Formula; Case; Functional; Remark; Result
amorphous In-Zn mixed oxide with a molar In-to-Zn ratio of 1:3; "O atom (bonded to 1 In and 3 Zn; 3.04 Å from the defect) at an O vacancy with one H 3.0 Å away (charge -1; as H on metal; the missing O was bonded to 1 In and 3 Zn; the metals nearest to the vacant site are Zn at 1.4 Å, Zn at 1.5 Å, In at 2.1 Å, Zn at 2.5 Å and Zn at 3.2 Å)"; r2SCAN meta-GGA; "such values missed their lab check; a learned potential made the glass; it may ionize in a larger cell; metals trap two of the electrons, and in HSE06 such forms are almost never as stable as charge +1"; "nuclear quadrupole coupling constant C_Q of ¹⁷O 4.28 MHz; asymmetry parameter η of the electric field gradient tensor 0.72"
amorphous In-Ga oxide (In:Ga = 1:2); "O atom (bonded to 1 In and 2 Ga; 2.77 Å from the defect) at an O vacancy holding two H (charge 0; as two H on metals; the missing O was bonded to 1 In and 2 Ga; nearest metals Ga at 2.0 Å, Ga at 2.2 Å, In at 2.3 Å, Ga at 2.8 Å and Ga at 3.5 Å)"; r2SCAN meta-GGA; "such values missed their lab check; a learned potential made the glass"; "nuclear quadrupole coupling constant C_Q of ¹⁷O 4.73 MHz; asymmetry parameter η of the electric field gradient tensor 0.69"
amorphous Ga-Zn mixed oxide with a molar Ga-to-Zn ratio of 2:1; "O atom (bonded to 2 Ga and 1 Zn; 3.08 Å from the defect) at an O vacancy (charge 0; the missing O was bonded to 3 Ga; nearest metals Ga at 1.4 Å, Ga at 1.9 Å, Ga at 2.7 Å, Zn at 3.2 Å and Ga at 3.5 Å)"; HSE06 on r2SCAN geometries; "such values missed their lab check; a learned potential made the glass"; nuclear quadrupole coupling constant C_Q of ¹⁷O 5.23 MHz
amorphous In-Ga oxide (In:Ga = 1:5); O atom (bonded to 1 In and 2 Ga at 1.88 to 2.07 Å), defect-free, quenched sample 8; LAK on r2SCAN geometries; "such values missed their lab check; a learned potential made the glass"; nuclear quadrupole coupling constant C_Q of ¹⁷O 3.82 MHz
amorphous Ga-Zn mixed oxide with a molar Ga-to-Zn ratio of 5:1; "O atom (bonded to 3 Ga; 2.77 Å from the defect) at an O vacancy (charge +2; the missing O was bonded to 3 Ga; nearest metals Ga at 2.2 Å, Ga at 2.4 Å, Ga at 2.5 Å, Ga at 2.5 Å and Ga at 2.8 Å)"; HSE06 on r2SCAN geometries; "such values missed their lab check; a learned potential made the glass; includes a lasting rearrangement of the glass"; nuclear quadrupole coupling constant C_Q of ¹⁷O 5.84 MHz
amorphous InGaZnO_x (In/Ga/Zn molar ratio 3/2/1); "O atom (bonded to 1 In, 1 Ga and 1 Zn; 2.79 Å from the defect) at an O vacancy holding one H (charge +1; as H on metal; the missing O was bonded to 1 Ga and 3 Zn; nearest metals Ga at 1.8 Å, Zn at 2.1 Å, Zn at 2.4 Å, Zn at 2.5 Å and In at 3.2 Å)"; r2SCAN meta-GGA; "such values missed their lab check; a learned potential made the glass"; "nuclear quadrupole coupling constant C_Q of ¹⁷O 3.65 MHz; asymmetry parameter η of the electric field gradient tensor 0.55"
amorphous InGaZnO4 quenched at 3 K/ps; "O atom (bonded to 2 Ga and 2 Zn; to 1 Ga and 2 Zn without the defect; 2.96 Å from the defect) at interstitial H (charge +1; as a hydroxyl; nearest metals Ga at 2.2 Å, Zn at 2.4 Å, Zn at 2.4 Å, Zn at 2.5 Å and In at 2.7 Å)"; HSE06 on r2SCAN geometries; "such values missed their lab check; a learned potential made the glass"; nuclear quadrupole coupling constant C_Q of ¹⁷O 4.15 MHz
amorphous InGaZnO_x (In/Ga/Zn molar ratio 3/1/1); "O atom (bonded to 2 In, 1 Ga and 1 Zn; 2.71 Å from the defect) at an O vacancy holding one H (charge -1; as H on metal; the missing O was bonded to 2 In and 1 Ga; nearest metals In at 2.0 Å, Ga at 2.2 Å, In at 2.3 Å, In at 3.4 Å and Ga at 3.6 Å)"; LAK on r2SCAN geometries; "such values missed their lab check; a learned potential made the glass; metals trap two of the electrons, and in HSE06 such forms are almost never as stable as charge +1"; nuclear quadrupole coupling constant C_Q of ¹⁷O 4.19 MHz
amorphous In-Zn mixed oxide with a molar In-to-Zn ratio of 1:2; "O atom (bonded to 3 In and 1 Zn; 2.92 Å from the defect) at an O vacancy with two H 4.3 Å away (charge 0; as two H on metals; the missing O was bonded to 4 In; the metals nearest to the vacant site are In at 2.2 Å, In at 2.7 Å, In at 2.7 Å, In at 2.9 Å and Zn at 3.0 Å)"; r2SCAN meta-GGA; "such values missed their lab check; a learned potential made the glass; includes a lasting rearrangement of the glass"; "nuclear quadrupole coupling constant C_Q of ¹⁷O 2.60 MHz; asymmetry parameter η of the electric field gradient tensor 0.53"
amorphous In-Zn mixed oxide with a molar In-to-Zn ratio of 1:1; "O atom (bonded to 3 In and 1 Zn; 3.18 Å from the defect) at interstitial H (charge +1; as a hydroxyl; nearest metals Zn at 2.5 Å, Zn at 2.6 Å, Zn at 2.6 Å, In at 2.6 Å and In at 2.8 Å)"; HSE06 on r2SCAN geometries; "such values missed their lab check; a learned potential made the glass"; nuclear quadrupole coupling constant C_Q of ¹⁷O -3.22 MHz
In2O3 (amorphous); "O atom (bonded to 4 In; 3.37 Å from the defect) at interstitial H (charge -1; as a hydroxyl; nearest metals In at 2.6 Å, In at 2.7 Å, In at 2.8 Å, In at 3.5 Å and In at 3.6 Å)"; r2SCAN meta-GGA; "such values missed their lab check; a learned potential made the glass; the structure isn't a minimum in HSE06; it may ionize in a larger cell; metals trap two of the electrons, and in HSE06 such forms are almost never as stable as charge +1; includes a lasting rearrangement of the glass"; "nuclear quadrupole coupling constant C_Q of ¹⁷O 3.37 MHz; asymmetry parameter η of the electric field gradient tensor 0.47"
amorphous In-Ga mixed oxide with a molar In-to-Ga ratio of 1:1; O atom (bonded to 3 Ga at 1.84 to 1.98 Å), pristine structure from quench run 7; LAK on r2SCAN geometries; "such values missed their lab check; a learned potential made the glass"; nuclear quadrupole coupling constant C_Q of ¹⁷O 4.29 MHz